According to DFT-HSE06, phosphorus at an interstitial site (P_i) in wurtzite CdS [No. 186] (remark: this charge state isn't settled) has a minimum P–S interatomic distance in charge state +3 of 2.15 Å, a minimum P–S interatomic distance in charge state +1 of 2.11 Å, a minimum P–S interatomic distance in charge state 0 of 2.08 Å and a minimum P–S interatomic distance in charge state -1 of 2.13 Å. At the DD-RSH-CAM level, interstitial P in 1T-HfS2 [P-3m1] (remark: the guest may have taken a host atom's site) shows a minimum P–S interatomic distance in charge state +3 of 2.13 Å.